Calculated properties

DFT-PBEsol run on rubidium tantalum niobium oxide Rb2TaNbO6 (R3m) finished: single-crystal elastic constant C33 = 244.4 GPa, single-crystal elastic constant C44 = 31.52 GPa, Voigt-Reuss-Hill Poisson ratio ν_VRH = 0.363, longitudinal wave velocity of the polycrystalline aggregate = 5.059 km/s, isotropic aggregate VS = 2.343 km/s, Debye temperature ΘD from the average sound velocity = 332.0 K
DFT-r2SCAN run on Ag3AuTeSe (R3) (remark: without LO-TO splitting) finished: ω_max(Γ) = 196 cm-1
DFT-r2SCAN run on Ni-Rh compound NiRh2 (Immm) finished: electron-phonon mass enhancement parameter λ = 0.410, electronic MFP λe (T = 300 K) = 4.361 nm
DFT-r2SCAN run on Nb4B2SnTe (P-6m2), uniaxial strain ε = +1.2% along [11-20] finished: cell volume per atom = 16.8 Å3/atom
r²SCAN-L run on Ta-Nb-W-Ru compound Ta2NbWRu2 (Cmmm), uniaxial strain ε = +1.5% along [001] finished: DOS within ~0.2 eV of EF = 0.675 states/eV per atom
PBEsol+U run on GdNiAs (P63/mmc), on the lattice of LaNiAs finished: magnetization M = 2.40 μB/atom
AM05 run on cobalt indium carbide Co3InC (Pm-3m) finished: DOS within ~0.4 eV of EF = 0.875 states/eV per atom
DFT-PBEsol run on PbB2HfO6 (R-3) finished: direction-averaged hole mass mh (harmonic mean) = 1.551 mₑ, G_VRH = 47.42 GPa, E_VRH = 124.9 GPa, single-crystal elastic constant C11 = 253.7 GPa, single-crystal elastic constant C12 = 89.85 GPa
DFT-PBEsol run on zinc zirconium oxide Zn2ZrO4 (C2/m) finished: lowest Γ-point phonon frequency excluding acoustic modes (imaginary reported as negative) = 75.28 cm-1, ε∞ (isotropic average) = 4.354, n∞ (orientational average) = 2.087
DFT-r2SCAN run on Y-Au-Zn compound Y4AuZn (P4/mmm) finished: lowest Γ-point phonon frequency excluding acoustic modes (imaginary reported as negative) = 48.41 cm-1
SevenNet-l3i5 (machine-learned potential) run on Pb2CdSn3S6 (C2/m) finished: G_VRH = 15.76 GPa, E_VRH = 40.25 GPa, Voigt-Reuss-Hill Poisson ratio ν_VRH = 0.277, longitudinal wave velocity of the polycrystalline aggregate = 2.955 km/s, isotropic aggregate VS = 1.642 km/s, Debye temperature ΘD from the average sound velocity = 185.1 K
PET-OMat-S (machine-learned potential) run on zirconium aluminum carbide Zr3AlC (Pm-3m) finished: longitudinal wave velocity of the polycrystalline aggregate = 6.434 km/s, isotropic aggregate VS = 3.668 km/s, Debye temperature ΘD from the average sound velocity = 458.9 K
optB88-vdW run on cobalt nitride CoN (F-43m), uniaxial strain ε = -4.5% along [110] finished: lowest Γ-point phonon frequency excluding acoustic modes (imaginary reported as negative) = 599.8 cm-1
DFT-r2SCAN run on Be2PN3 (Cmc21) finished: direction-averaged hole mass mh (harmonic mean) = 0.963 mₑ, G_VRH = 194.2 GPa, E_VRH = 454.9 GPa, frequency of the highest optical mode at Γ in the computed cell = 1024 cm-1, Voigt-Reuss-Hill Poisson ratio ν_VRH = 0.171, longitudinal wave velocity of the polycrystalline aggregate = 12.32 km/s
optB86b-vdW run on cooperite (PtS), ε_biax = -2.4% in the (110) plane, all other strains zero finished: ΔE vs. the undeformed cell = 25.53 meV per atom, average in-plane stress (tensile positive) = -9.505 GPa
r²SCAN+rVV10 run on InGaScP3 (P63mc) finished: direction-averaged hole mass mh (harmonic mean) = 0.376 mₑ